Compound  System  Method  Remark  log10 k_fwd (k_fwd in s⁻¹, adsorbed reactant) at 250 °C
amorphous SiO2 with 4.1 OH per nm²  reaction Mo(CO)6 → Mo(CO)5* + CO at a full inhibitor layer of HCOOH (bound by HCOOH + OH* → CHO2* + H2O; 4.1 per nm²), less one molecule per cell,, 1.45 nm² cell, gas at 10 Pa  transition-state theory on rev-vdW-DF2//r2SCAN+rVV10  not checked against measurements; one patch of a glass that a learned potential made; the slab has a lower form; with estimated vibrations  -3.7
a-HfO2 (6.7 OH/nm²)  reaction O-H* + Ru(EtCp)(NC4H4) → O-Ru(NC4H4)* + EtCpH (Ru(EtCp)(NC4H4) = (ethylcyclopentadienyl)(pyrrolyl)ruthenium), supercell area 1.19 nm², p_gas = 10 Pa  transition-state theory on HSE06-D3(BJ)//r2SCAN+rVV10  r2SCAN+rVV10 missed its lab check on sticking probabilities; one patch of a glass that a learned potential made; with estimated vibrations  -13.4